Simulation summary

crystal & functional & remark & elevation of the nickel atom above the sheet's outer plane of atoms with charge +1 [Å] & Bader partial charge on the Ni atom, cell charge +1 [e] & total spin magnetisation (q = 0) [μB] & shortest Ni–Se bond length, charge state 0 [Å] & elevation of the nickel atom above the sheet's outer plane of atoms with charge 0 [Å] & Bader partial charge on the Ni atom, cell charge 0 [e] \\
\hline
freestanding 1T-SnSe2 monolayer with one Ni adatom & HSE06 & such sites, shapes and spins missed their lab check & 0.16 & 0.38 & 2 & 2.37 & 0.14 & 0.45 \\